Within r²SCAN+rVV10, the SnS-type GeS monolayer (at +2% biaxial strain, uniform polarization reversal at fixed lattice, at the transition state) (remark: not checked against measurements) is found to have a distance from 5-fold coordinated germanium to the nearest sulfur atom of 2.32 Å and a maximum Ge-S distance for Ge with 5 neighbors of 3.48 Å.

gaseous Ge(SMe)4⁺ (doublet, cation of: tetrakis(methanethiolato)germane) was studied in ωB97X-D3(BJ), where its smallest germanium–sulfur internuclear separation (central atom to ligand) equals 2.155 Å, its longest centre–ligand distance r_max(Ge–S) equals 2.239 Å, its S-Ge-S bond angle (min.) equals 80 deg and its max. bond angle S-Ge-S equals 120 deg.